compound	space group	method	remark	formation energy [eV per atom]
AlHfNiPt	F-43m, #216	PBEsol	-	-0.83
Hg2Mg2NiRh	C2, #5	r2SCAN	-	-0.20
Ca2CsP2Rb	P4mm, #99	PBEsol	-	-0.81
CNTa2V2	Imm2, #44	PBEsol	-	-0.65
Ga2N3Sc	Imm2, #44	vdW-DF	doubtful: it includes the strain energy of another functional's geometry	-0.95
AlGa2InSb4	P3m1, #156	PBEsol	-	-0.08
Cd2MgSSeTe	Cm, #8	r²SCAN+SOC	doubtful: it includes the strain energy of another functional's geometry	-0.91
BaGeMg4Si2	P4/mmm, #123	PET-OMat-S (machine-learned potential)	-	-0.32